First-principles data

* Ti5Al (space group P-62m): r2SCAN ρλ product along the least favorable axis 18.8 ×10⁻¹⁶ Ω m²
* Ca$_2$MnZrO$_6$ (space group P2$_1$/c): r2SCAN+U magnetic moment 0.00 Bohr magnetons per atom
* Sc$_2$Ir$_5$AlB$_2$ (space group P4/mbm): r2SCAN absorption cross section per particle volume (C$_{abs}$/V) for a small sphere immersed in water, 400 to 700 nm 9.9 μm²/μm³, absorption cross section per particle volume (C$_{abs}$/V) for a small sphere immersed in water, 700 to 1350 nm 3.8 μm²/μm³
* double perovskite Sr$_2$CrOsO$_6$ (space group R$\bar{3}$): r2SCAN+U Cr NQCC (absolute value) 0.358 MHz, Cr NQR frequency ν$_{NQR}$ (highest line) 0.179 MHz, electric field gradient (EFG) V$_{zz}$ at oxygen nuclei 8.59 ×10²¹ V/m², O quadrupolar asymmetry parameter η$_Q$ 0.04, O NQCC (absolute value) 5.32 MHz, O NQR frequency ν$_{NQR}$ (highest line) 1.59 MHz